Computed values

ReTaSi (space group #189) | r2SCAN | imaginary part of the interband dielectric function at 3 eV 22 | imaginary part of the interband dielectric function at 5 eV 13
AgCaSeBr (space group #166) | r2SCAN+rVV10 | occupation n_4d per Ag atom 9.9 | silver 4d band centre (filled states only, valence band top at zero) -3.24 eV | occupation n_4p per Se atom 5.2 | selenium 4p band centre (filled states only, valence band top at zero) -2.26 eV | occupation n_4p per Br atom 5.7 | bromine 4p band centre (filled states only, valence band top at zero) -2.64 eV
MnZr2Hf6 (space group #189) | r2SCAN | N(E_F) including spin-orbit coupling 0.81 per eV per atom | atomization energy per atom with SOC 5.58 eV per atom
Zr5Ge2Bi2 (space group #64) | r2SCAN | volume-normalized absorption cross section of a small nanosphere in water (400–700 nm) 14 μm²/μm³ | volume-normalized absorption cross section of a small nanosphere in water (700–1350 nm) 6.2 μm²/μm³
Au3Al (space group Pmmn) | r2SCAN | average atomic basin volume of gold from Bader analysis 19.8 Å3 | average atomic basin volume of aluminum from Bader analysis 7.6 Å3
CoCa4O6 (space group #167) | HSE06 | largest sphere-integrated Co moment magnitude 1.07 Bohr magnetons
Sn2Rh4Sc (space group #166) | r2SCAN | EFG tensor eigenvalue V_zz for Sc -0.01 ×10²¹ V/m² | EFG tensor eigenvalue V_zz for Sn 1.71 ×10²¹ V/m² | asymmetry parameter of the electric field gradient at Sn 0.00
Sn2In5Mg4 (space group #10) | r2SCAN | imaginary part of the interband dielectric function at 3 eV 10 | imaginary part of the interband dielectric function at 5 eV 1.8